Si on Al's site in a stack of amorphous Al2O3 between TaN(001) electrodes with 4.8 more O per nm², 2.9 Å from the electrode's outer plane at interface 1, at a site bonded to 4 O, 8.0×10¹³ per cm² / DFT-HSE06 (remark: one site in one model; includes a wider rearrangement of the stack; a hybrid's energy for a metal is a doubtful reference; not checked against measurements) / formation energy at the electrode's Fermi level (against Si and fcc Al) 1.40 eV
beta-gallia (C2/m, No. 12), N–vacancy defect pair (N_O–Va_Ga), charge +3, spin 1/2, on the Ga site with 4 O at a mean 1.84 Å and the O site with 3 Ga at a mean 1.91 Å, about Cs symmetry, nucleus: Ga with 4 O at 1.83 to 1.86 Å, 5.49 Å from the atom with the most spin / DD-PBE0 on HSE06 geometries / ⁶⁹Ga quadrupole coupling constant 17.8 MHz / local spin population from Voronoi analysis 0.001 electrons
gas-phase dissociative electron attachment e⁻ + EtPO3H2 → PO(OH)2⁻ + C2H5, parent molecule: ethylphosphonic acid / ωB97M-V//ωB97X-D3(BJ) (remark: not checked against measurements) / thermochemical threshold at 0 K 1.44 eV
polar orthorhombic (Pca21) HfO2, (011) film at +2% biaxial strain, single domain, axis 1 the long one and 3 along the polarization as counted from fluorite / DFT-PBEsol (remark: not checked against measurements) / elastic stiffness constant C11 290 GPa / elastic stiffness constant C22 367 GPa / elastic stiffness constant C33 366 GPa / elastic stiffness constant C23 113 GPa / elastic stiffness constant C13 76 GPa / elastic stiffness constant C12 107 GPa